C-decorated asymmetric Σ75 (3 -4 0)/(2 -11 10) GB (52.2°) in fcc Ir, energetically lowest configuration sampled, 3.61 solute atoms per square nanometre | LAK + Landauer transport (remark: the same calculation in r2SCAN missed its lab check on pure metals' clean boundaries) | Δγ_GB (specific resistance change from the clean GB) 0.081 fΩ m² | resistance-area product 0.697 fΩ m² | mean probability of electron backscattering into the (3 -4 0) grain for incidence from that grain 58.5 % | mean probability of electron backscattering into the (2 -11 10) grain for incidence from that grain 57.8 % | Landauer conductance per unit area 0.8334 ×10¹⁵ S/m²
C at the Σ9 (221)[1-10] symmetric tilt grain boundary in fcc Rh, interstitial, 4.62 solute atoms per nm² | LAK + Landauer transport (remark: the same calculation in r2SCAN missed its lab check on pure metals' clean boundaries; may not be converged) | Δγ_GB (specific resistance change from the clean GB) 0.123 fΩ m² | resistance-area product 0.520 fΩ m² | average reflection probability R 54.2 % | Landauer conductance per unit area 1.042 ×10¹⁵ S/m²
interstitial oxygen at an asymmetric 70° grain boundary in hexagonal close-packed ruthenium, boundary planes (10 -6 -4 1)/(8 -6 -2 -9), MLIP stability rank 11/137 (rank 1 most stable), solute coverage 0.99 atoms/nm² | r²SCAN + Landauer transport (remark: this method missed its lab check on pure metals' clean boundaries) | Δγ_GB (specific resistance change from the clean GB) 0.066 fΩ m² | resistance-area product 0.825 fΩ m² | mean probability of electron backscattering into the (10 -6 -4 1) grain for incidence from that grain 53.8 % | mean probability of electron backscattering into the (8 -6 -2 -9) grain for incidence from that grain 59.3 % | Landauer conductance per unit area 0.6854 ×10¹⁵ S/m²
interstitial C at the Σ3 (112)[1-10] symmetric tilt grain boundary in fluorite CoSi2, 0.96 solute atoms per nm² | PBEsol + Landauer transport (remark: the same calculation in r2SCAN missed its lab check on pure metals' clean boundaries; may not be converged) | Δγ_GB (specific resistance change from the clean GB) 0.090 fΩ m² | resistance-area product 1.69 fΩ m² | average reflection probability R 58.0 % | Landauer conductance per unit area 0.3430 ×10¹⁵ S/m²
Si substituting for Ru at the Σ3 (112)[1-10] symmetric tilt grain boundary in CsCl-type RuAl, boundary loaded with 2.29 solute atoms per nm² | LAK + Landauer transport (remark: the same calculation in r2SCAN missed its lab check on pure metals' clean boundaries; may not be converged) | Δγ_GB (specific resistance change from the clean GB) 0.549 fΩ m² | resistance-area product 1.25 fΩ m² | average reflection probability R 63.0 % | Landauer conductance per unit area 0.5054 ×10¹⁵ S/m²
H in the asymmetric 52.2° Σ75 GB with boundary planes (3 -4 0) and (2 -11 10) in CsCl-structure NiAl, energetically lowest configuration sampled, 3.25 solute atoms per square nanometre | PBEsol + Landauer transport (remark: the same calculation in r2SCAN missed its lab check on pure metals' clean boundaries; may not be converged) | Δγ_GB (specific resistance change from the clean GB) 0.033 fΩ m² | resistance-area product 0.721 fΩ m² | mean probability of electron backscattering into the (3 -4 0) grain for incidence from that grain 42.5 % | mean probability of electron backscattering into the (2 -11 10) grain for incidence from that grain 42.9 % | Landauer conductance per unit area 0.5922 ×10¹⁵ S/m²
Cl in the Σ11 (332) symmetric grain boundary with a [1-10] tilt axis in bcc Mo, interstitial solute, 1.07×10¹⁴ atoms/cm² | PBEsol + Landauer transport (remark: the same calculation in r2SCAN missed its lab check on pure metals' clean boundaries; may not be converged) | Δγ_GB (specific resistance change from the clean GB) -0.009 fΩ m² | resistance-area product 0.876 fΩ m² | average reflection probability R 52.2 % | Landauer conductance per unit area 0.5959 ×10¹⁵ S/m²
interstitial C at the asymmetric 35.4° grain boundary (1 -4 1)/(-11 -4 5) (Σ27) in fcc Cu, site ranked 10 of 65 from the most stable by a learned potential, 1.23 solute atoms per nm² | LAK + Landauer transport (remark: the same calculation in r2SCAN missed its lab check on pure metals' clean boundaries) | Δγ_GB (specific resistance change from the clean GB) 0.15 fΩ m² | resistance-area product 0.321 fΩ m² | average reflection probability R 26.6 % | Landauer conductance per unit area 0.8286 ×10¹⁵ S/m²
Mo replacing Ni at a (110) twin boundary in NiSi (MnP-type), boundary loaded with 1.47 solute atoms per nm² | LAK + Landauer transport (remark: the same calculation in r2SCAN missed its lab check on pure metals' clean boundaries; may not be converged) | Δγ_GB (specific resistance change from the clean GB) 0.43 fΩ m² | resistance-area product 1.62 fΩ m² | average reflection probability R 49.3 % | Landauer conductance per unit area 0.3040 ×10¹⁵ S/m²
(101) twin boundary in C54 TiSi₂ decorated with H interstitials, solute coverage 2.49 nm⁻², axes a < b < c | r²SCAN + Landauer transport (remark: this method missed its lab check on pure metals' clean boundaries; the solute hardly binds there; the solute's site lies off the boundary plane; may not be converged) | Δγ_GB (specific resistance change from the clean GB) 0.21 fΩ m² | resistance-area product 1.19 fΩ m² | average reflection probability R 43.4 % | Landauer conductance per unit area 0.3643 ×10¹⁵ S/m²
copper on the Al sublattice at the Σ5 (310)[001] symmetric tilt grain boundary in L1₂-ordered Al₃Sc, boundary loaded with 1.89 solute atoms per nm² | r²SCAN + Landauer transport (remark: this method missed its lab check on pure metals' clean boundaries; may not be converged) | Δγ_GB (specific resistance change from the clean GB) 0.13 fΩ m² | resistance-area product 1.92 fΩ m² | average reflection probability R 52.6 % | Landauer conductance per unit area 0.2741 ×10¹⁵ S/m²